We ran PBEsol on Sc4ZrTiIn6 (I4/mmm, no. 139) (remark: doubtful: two programs disagree under PBEsol) and found that its density of electronic states g(E) within roughly 0.4 eV on either side of the Fermi level is 0.767 states/eV per atom.

We ran EV93 on ScTaTiFe3 (I4/mmm, no. 139) and found that its density of electronic states g(E) within roughly 0.4 eV on either side of the Fermi level is 0.575 states/eV per atom.

When MgMo2O4 (Fd-3m, no. 227) is calculated with PBEsol+SOC, the density of electronic states g(E) within roughly 0.4 eV on either side of the Fermi level is 0.481 states/eV per atom.

When PdZnAs (F-43m, no. 216) is calculated with PBEsol, the density of electronic states g(E) within roughly 0.4 eV on either side of the Fermi level is 0.343 states/eV per atom and the max. Γ phonon freq. (computed cell) is 202.0 1/cm.